Task: estimate the transition-state theory on r2SCAN+rVV10 with RPBE's prefactor result for a single Co adatom at a close-packed step of fcc Co(100) (remark: this method missed its lab check on barriers).
Answer: rate per path of descending the step by a hop (25 °C) 0.0022 s⁻¹, rate per path of descending the step by a hop (100 °C) 2.6 s⁻¹, rate per path of descending the step by a hop (250 °C) 8200 s⁻¹ and rate per path of descending the step by a hop (400 °C) 710000 s⁻¹

Q: What does transition-state theory on r2SCAN+rVV10 give for a single Mg adatom at an A step (with a square microfacet) of Au(111) (remark: this method missed its lab check on barriers; the adatom is metastable, as it's lower once it enters or rearranges the surface)?
A: The rate per path of descending the step by a hop (25 °C) is 2.8e+07 s⁻¹, the rate per path of descending the step by a hop (100 °C) is 3e+08 s⁻¹, the rate per path of descending the step by a hop (250 °C) is 4.4e+09 s⁻¹ and the rate per path of descending the step by a hop (400 °C) is 2e+10 s⁻¹.